Simulation summary

PBEsol on HSE06 geometries run on 4H-SiC (P6₃mc), Mg_Si–N_C center, 4H polytype, charge +1, spin 1, on the hexagonal site of C and the quasi-cubic site of Si, about Cs symmetry, nucleus: C with 3 Si at 1.85 to 1.87 Å and 1 Mg at 2.13 Å, with the most spin, mean of 2 alike finished: isotropic ¹³C hyperfine coupling a = 10.1 MHz, axial ¹³C hyperfine coupling b (A∥ = a + 2b) = 14.0 MHz, net spin on the atom (in its Voronoi cell) = 0.312 electrons